Formula  Space group  System  Method  Remark  Result
Pt2Ta (110)  I4/mmm, No. 139  film thickness 9.5 Å  HSE06  -  density of states within about 0.2 eV of the Fermi level 0.424 states/eV per atom
Al5Ir4Ti  P4/mmm, No. 123  -  mBEEF  -  density of states within about 0.2 eV of the Fermi level 0.261 states/eV per atom
Al5AuRu4  P4/mmm, No. 123  -  r2SCAN  -  density of states within about 0.2 eV of the Fermi level 0.498 states/eV per atom
PtGdSi (110)  I41md, No. 109  film thickness 5.8 Å  HISS  -  density of states within about 0.2 eV of the Fermi level 0.434 states/eV per atom; spin polarisation near the Fermi level -10.32 %; largest spin moment on one atom 7.153 μB
Hf3RhCo2Al3  P-62m  -  HSE06  -  density of states within about 0.2 eV of the Fermi level 0.467 states/eV per atom
LuHCl  R-3m, No. 166  free-standing 2D crystal, 1 monolayer  optPBE-vdW  -  density of states within about 0.2 eV of the Fermi level 0.141 states/eV per atom
Cr2ScTe4 (010)  C2/m, No. 12  film thickness 9.9 Å  HSE12s  -  density of states within about 0.2 eV of the Fermi level 0.154 states/eV per atom; spin polarisation near the Fermi level 100 %; largest spin moment on one atom 3.809 μB
Rh5Ir3 (110)  P4/mmm, No. 123  film thickness 9.5 Å  HSE06  doubtful  density of states within about 0.2 eV of the Fermi level 0.857 states/eV per atom
TaTiC  P3m1, No. 156  -  r2SCAN  -  density of states within about 0.2 eV of the Fermi level 0.893 states/eV per atom; mean Fermi velocity 2.890 10⁵ m/s
Heusler SnNi2Hf (110)  -  film thickness 6.6 Å  r2SCAN  -  density of states within about 0.2 eV of the Fermi level 0.720 states/eV per atom
Cs2IrClBr5  I4mm  (100) surface, 11.0 Å film  BEEF-vdW  -  density of states within about 0.2 eV of the Fermi level 0.830 states/eV per atom; spin polarisation near the Fermi level -86.55 %; largest spin moment on one atom 0.637 μB
TaHfSi  -  (100)-oriented slab, approximately 11 Å thick, indexed in the unit cell of the ordered structure  PBEsol  -  density of states within about 0.2 eV of the Fermi level 0.720 states/eV per atom
IrSi  P21/c  (010) surface, 20.5 Å film  PBEsol  -  density of states within about 0.2 eV of the Fermi level 0.204 states/eV per atom
W6NbTa (010)  Imm2, No. 44  film thickness 9.0 Å  HSE06  -  density of states within about 0.2 eV of the Fermi level 0.477 states/eV per atom
Sn2Al3FeY3 (10-10)  P-62m, No. 189  film thickness 6.2 Å  HSEsol  -  density of states within about 0.2 eV of the Fermi level 0.525 states/eV per atom
LaMg8  -  (110)-oriented slab, approx. thickness: 14 Å, orientation: {100} (parent cubic basis), substitution: In for outermost Mg  r2SCAN  -  density of states within about 0.2 eV of the Fermi level 0.542 states/eV per atom
InBa4O (001)  I41/a, No. 88  film thickness 13.5 Å  vdW-DF  -  density of states within about 0.2 eV of the Fermi level 1.003 states/eV per atom
GaIn5Mg4 (100)  P-1, No. 2  film thickness 10.2 Å  r2SCAN  -  density of states within about 0.2 eV of the Fermi level 0.426 states/eV per atom
YAlSi  P-62m  (10-10) surface, 18.1 Å film  HSE06  -  density of states within about 0.2 eV of the Fermi level 0.387 states/eV per atom
YTi2Al4  I4/mmm  (100) surface, 3.4 Å film  HISS  -  density of states within about 0.2 eV of the Fermi level 0.672 states/eV per atom
Ca2Pd2Au3  C2/m  (001) surface, 19.2 Å film  PBEsol  -  density of states within about 0.2 eV of the Fermi level 0.342 states/eV per atom
Ti5S4  I4/m, No. 87  -  PBEsol  -  density of states within about 0.2 eV of the Fermi level 0.782 states/eV per atom; shear modulus (Hill average) 55.35 GPa; Young's modulus (Hill average) 141.2 GPa; elastic constant C11 155.8 GPa; elastic constant C12 97.45 GPa; elastic constant C13 57.89 GPa
SnNb4C2S (11-20)  P-6m2, No. 187  film thickness 6.5 Å  PBEsol  doubtful  density of states within about 0.2 eV of the Fermi level 0.691 states/eV per atom
CuClI  P-1, No. 2  -  MS-PBEl  -  density of states within about 0.2 eV of the Fermi level 0.565 states/eV per atom